First-principles data

With r2SCAN+rVV10 shifted to the HSE06 gap, we obtain for AlLiS3O6Cl4 in Pnma an index of refraction for a-polarized light (589 nm) of 1.81, a refractive index at 589 nm for light polarized along b of 1.71 and a refractive index nc at 589 nm of 1.65.
With r2SCAN+rVV10 shifted to the HSE06 gap, we obtain for Al(C4O4)(OH)·3H2O in P-1 an index of refraction at 28° to the a-axis for a wavelength of 589 nm of 1.47, a refractive index at 589 nm for light polarized at 52° to b of 1.86 and an index of refraction at 589 nm for light polarized 18° from the c-axis of 1.88.
Calculations on OsAgNa2Cl8 in P2/m with r2SCAN+rVV10 shifted to the HSE06 gap yield a refractive index at 589 nm for light polarized along b of 1.51, an index of refraction for a-polarized light (589 nm) of 1.93 and a refractive index n for 589 nm light polarised normal to (001) of 2.33.
Calculations on AcGeMoO6 in P312 with r2SCAN+U shifted to the HSE06 gap yield a no(589 nm) of 2.25 and a refractive index nc at 589 nm of 2.15.
Calculations on NbK2Br4Cl2 in C2/m with r2SCAN+rVV10 shifted to the HSE06 gap yield a refractive index at 589 nm for light polarized at 35° to b of 1.99, an index of refraction at 24° to the a-axis for a wavelength of 589 nm of 2.00 and an index of refraction at 589 nm for light polarized 39° from the c-axis of 2.02.
With r2SCAN shifted to the HSE06 gap, we obtain for Ta3LaO9 in C2/m an index of refraction at 47° to the a-axis for a wavelength of 589 nm of 2.15, an index of refraction at 589 nm for light polarized 12° from the c-axis of 2.15 and a refractive index at 589 nm for light polarized along b of 2.16.
Calculations on SrScP2O8 in C2/m with r2SCAN shifted to the HSE06 gap yield a refractive index at 589 nm for light polarized along b of 1.70, an index of refraction at 589 nm for light polarized 24° from the c-axis of 1.70 and an index of refraction at 30° to the a-axis for a wavelength of 589 nm of 2.53.
Calculations on CrSO4 in Cmcm with r2SCAN+U shifted to the HSE06 gap yield an index of refraction for a-polarized light (589 nm) of 1.70, a refractive index at 589 nm for light polarized along b of 1.74 and a refractive index nc at 589 nm of 1.73.
With r2SCAN shifted to the HSE06 gap, we obtain for Na3Sc2B3O9 in R-3c a no(589 nm) of 1.66 and a refractive index nc at 589 nm of 1.63.
Calculations on RhTe2Br in C2/m with r2SCAN+rVV10 shifted to the HSE06 gap yield an index of refraction at 27° to the a-axis for a wavelength of 589 nm of 3.35, a refractive index at 589 nm for light polarized along b of 4.62 and an index of refraction at 589 nm for light polarized 13° from the c-axis of 5.52.
With r2SCAN shifted to the HSE06 gap, we obtain for PuU3Cs2O12 in R-3m a no(589 nm) of 1.99 and a refractive index nc at 589 nm of 2.05.
With r2SCAN shifted to the HSE06 gap, we obtain for LiTmO2 in Pnma an index of refraction for a-polarized light (589 nm) of 1.84, a refractive index at 589 nm for light polarized along b of 1.88 and a refractive index nc at 589 nm of 1.81.
Calculations on Co4B2S6O25 in P-1 with r2SCAN+U shifted to the HSE06 gap yield a refractive index at 589 nm for light polarized at 20° to b of 1.66, an index of refraction at 589 nm for light polarized 50° from the c-axis of 1.67 and an index of refraction for a-polarized light (589 nm) of 1.70.
With r2SCAN+rVV10 shifted to the HSE06 gap, we obtain for NbCs2AtBr5 in Fmm2 an index of refraction for a-polarized light (589 nm) of 2.27, a refractive index at 589 nm for light polarized along b of 2.05 and a refractive index nc at 589 nm of 2.27.
Calculations on Au3RbS2 in P-3m1 with r2SCAN+rVV10 shifted to the HSE06 gap yield a no(589 nm) of 2.89 and a refractive index nc at 589 nm of 2.49.
With r2SCAN+rVV10 shifted to the HSE06 gap, we obtain for C32H34N4O6 in P-1 a refractive index at 589 nm for light polarized at 19° to b of 1.58, an index of refraction at 589 nm for light polarized 41° from the c-axis of 1.86 and an index of refraction at 38° to the a-axis for a wavelength of 589 nm of 2.17.
With r2SCAN shifted to the HSE06 gap, we obtain for PdTl2F6 in P-3m1 a no(589 nm) of 2.13 and a refractive index nc at 589 nm of 2.23.
With r2SCAN+rVV10 shifted to the HSE06 gap, we obtain for MoO2Br2 in Cc a refractive index at 589 nm for light polarized along b of 2.49, a refractive index nc at 589 nm of 2.65 and a refractive index along a* (λ = 589 nm) of 3.84.
With r2SCAN+rVV10 shifted to the HSE06 gap, we obtain for SnSiTe3 in C2/m a refractive index at 589 nm for light polarized along b of 2.22, an index of refraction at 589 nm almost perpendicular to the ab-plane of 3.58 and an index of refraction at 4° to the a-axis for a wavelength of 589 nm of 4.37.
With r2SCAN shifted to the HSE06 gap+SOC, we obtain for TaTlSe3 in Pnma an index of refraction for a-polarized light (589 nm) of 3.80, a refractive index at 589 nm for light polarized along b of 3.01 and a refractive index nc at 589 nm of 4.08.
With r2SCAN+rVV10 shifted to the HSE06 gap, we obtain for C7H8O2S in P-1 a RI (λ = 589 nm, close to the ac-plane normal) of 1.58, an index of refraction at 3° to the a-axis for a wavelength of 589 nm of 1.93 and an index of refraction at 589 nm for light polarized 24° from the c-axis of 2.13.
Calculations on C8H12Br4 in P21/c with r2SCAN+rVV10 shifted to the HSE06 gap yield a refractive index at 589 nm for light polarized along b of 1.73, an index of refraction at 24° to the a-axis for a wavelength of 589 nm of 1.78 and an index of refraction at 589 nm for light polarized 52° from the c-axis of 1.81.
Calculations on AcCa2TlTe4 in P2/m with r2SCAN+rVV10 shifted to the HSE06 gap yield a refractive index at 589 nm for light polarized along b of 2.93, an index of refraction at 589 nm for light polarized 7° from the c-axis of 2.94 and a refractive index (589 nm, nearly ⊥ bc plane) of 3.00.
With r2SCAN+rVV10 shifted to the HSE06 gap, we obtain for Pb2LiCsCl6 in P1 a refractive index at 589 nm for light polarized at 26° to b of 1.93, an index of refraction at 33° to the a-axis for a wavelength of 589 nm of 1.97 and an index of refraction at 589 nm for light polarized 38° from the c-axis of 2.03.